Calculated properties

When an O atom (bonded to 2 In and 1 Ga; 2.81 Å from the defect) at interstitial H (charge +1; as a hydroxyl; nearest metals Zn at 2.3 Å, Zn at 2.3 Å, Zn at 2.5 Å, In at 2.6 Å and Ga at 2.9 Å) in amorphous InGaZnO4 is calculated with LAK on r2SCAN geometries (remark: such values missed their lab check; a learned potential made the glass), the C_Q(¹⁷O) is 4.29 MHz.